tetragonal Mg3BN3 (magnesium boronitride) (P4/mmm, no. 123), (110) slab, thickness t = 4.4 Å | HISS | calculated smallest valence-to-conduction band gap at the same k-point 2.844 eV
FrZnBi (P-6m2), (11-20) surface, 7.0 Å film | HSE06 | calculated smallest valence-to-conduction band gap at the same k-point 1.155 eV
ZB indium monophosphide | evGW0@r2SCAN | calculated smallest valence-to-conduction band gap at the same k-point 1.409 eV [lab value: band gap 1.42 eV]
(100) orthorhombic FrCuO2 surface (Cmcm, no. 63), thickness t = 11.0 Å | r2SCAN+D4 | calculated smallest valence-to-conduction band gap at the same k-point 1.458 eV
monoclinic AsS2 (C2, no. 5), atomically thin sheet, 1-layer slab | r2SCAN+D3(BJ) | calculated smallest valence-to-conduction band gap at the same k-point 2.769 eV
(100) tetragonal ordered In0.6Al0.4As0.2Sb0.8 surface (I-4m2, no. 119), thickness t = 6.7 Å | HSE06 | calculated smallest valence-to-conduction band gap at the same k-point 0.855 eV
monoclinic Rb2AgCl7 (C2/m, no. 12) | HISS | calculated smallest valence-to-conduction band gap at the same k-point 2.393 eV
(010) monoclinic RuPSe surface (P2_1/c, no. 14), thickness t = 11.8 Å | HSE06 | calculated smallest valence-to-conduction band gap at the same k-point 0.890 eV
(100) monoclinic ordered AlP0.6As0.4 surface (C2, no. 5), thickness t = 13.2 Å | HSE06 | calculated smallest valence-to-conduction band gap at the same k-point 1.318 eV
orthorhombic SrO2 (strontium dioxide) (Immm, no. 71) | PBEsol | calculated smallest valence-to-conduction band gap at the same k-point 2.237 eV
SrHfP2 (R3m), (11-20) surface, 7.6 Å film | HSE06 | calculated smallest valence-to-conduction band gap at the same k-point 0.983 eV
(10-10) trigonal K2Pb2Ge2O7 surface (P-3, no. 147), thickness t = 15.0 Å | HSE06 | calculated smallest valence-to-conduction band gap at the same k-point 3.814 eV
(110) tetragonal Ba3ZnN2O surface (P4/mmm, no. 123), thickness t = 14.4 Å | HISS | calculated smallest valence-to-conduction band gap at the same k-point 1.567 eV
(010) monoclinic HgGeSe surface (P2_1/m, no. 11), thickness t = 5.9 Å | PBEsol | calculated smallest valence-to-conduction band gap at the same k-point 1.233 eV
(100) orthorhombic TlIn4I5 surface (Immm, no. 71), thickness t = 9.6 Å | WC | calculated smallest valence-to-conduction band gap at the same k-point 2.134 eV
monoclinic Cs2TeO2F4 (C2/m, no. 12) | HSE12s | calculated smallest valence-to-conduction band gap at the same k-point 5.662 eV